LC-ωPBE-D3(BJ)/SMD//B3LYP-D4 gives the silicon nitride wet-etch step in which H2O cleaves the Si-N bond of the model cluster Si(OH)₃-NHSiH₃ in aqueous solution (microsolvated with 1 extra H2O, in neat H2O, associative (via adduct)) (remark: this method missed its lab check; the change with temperature is unreliable; ωB97M-V's Si-N barriers are far below those from measured etch rates) a log10 of the Eyring rate per bond in s⁻¹ (80 °C, in pure water) of -2.7 and a log10 of the Eyring rate per bond in s⁻¹ (160 °C, in pure water) of -1.4.
r2SCAN-D4/SMD//B3LYP-D4 predicts that the wet-etch step in which HCl in water breaks the Al-O bond of the Al₂O₃ cluster model Al(OH)F(H₂O)-OAl(OH)₂(H₂O) (pathway with the new ligand coordinating to the metal first, 3 additional explicit waters, preformed etchant complex at 1 mol/L) (remark: this method missed its lab check; the change with temperature is unreliable; the metal has fewer neighbors than in many solids, so may react far more easily than its film; the metal may hold too few waters; ωB97M-V's barriers on metals are below measured ones; forms with a further bridge, which can be much lower, were left out) has a log10 of the Eyring rate per bond in s⁻¹ (80 °C, 1 mol/L of preassociated etchant) of 3.1.
PBE0-D3(BJ)/SMD//B3LYP-D4 gives the aqueous cleavage of the Si-H bond of Si-H at a corner of a ten-atom cage cut from silicon and capped with H, as on a (111) face (a cluster model of silicon) by NH2O⁻ (extra explicit waters: 3, etchant: 1 M, mechanism: associative) (remark: this method missed its lab check; the change with temperature is unreliable) a log10 of the Eyring rate per bond in s⁻¹ (80 °C, 1 mol/L of etchant) of -3.7.
ωB97M-V/C-PCM//B3LYP-D4 predicts that the oxidative attack of H₂O₂ together with NH₃ on the Si–Si bond of the silicon model cluster SiF₃-SiH₃ in water (multi-step oxidation pathway, 3 extra explicit waters, 1 mol L⁻¹ pre-associated etchant) (remark: this method missed its lab check; the change with temperature is unreliable; a deeper minimum may come first, from which it would be higher) has a log10 of the Eyring rate per bond in s⁻¹ (80 °C, 1 mol/L of preassociated etchant) of 5.7.